Computed values

1. amorphous Ge8Te27S65: r2SCAN with HSE06's shift (remark: a learned potential made the glass) real part of the refractive index at 1550 nm 2.789
2. amorphous Ge45Se55: r2SCAN with HSE06's shift (remark: a learned potential made the glass) real part of the refractive index at 1550 nm 3.099
3. amorphous Ge23Sb15Te53S9: r2SCAN with HSE06's shift (remark: a learned potential made the glass) real part of the refractive index at 1550 nm 4.397
4. amorphous Ge36Te37Se27: r2SCAN with HSE06's shift (remark: a learned potential made the glass) real part of the refractive index at 1550 nm 3.700
5. amorphous As29Sb22Te19Se30: r2SCAN with HSE06's shift (remark: a learned potential made the glass) real part of the refractive index at 1550 nm 3.789
6. amorphous Ge34Sb30Te36: r2SCAN with HSE06's shift (remark: a learned potential made the glass) real part of the refractive index at 1550 nm 5.262
7. amorphous Ge22Te69S9: r2SCAN with HSE06's shift (remark: a learned potential made the glass) real part of the refractive index at 1550 nm 4.143
8. amorphous Si22Ge10Se44Te24: r2SCAN with HSE06's shift (remark: a learned potential made the glass) real part of the refractive index at 1550 nm 2.521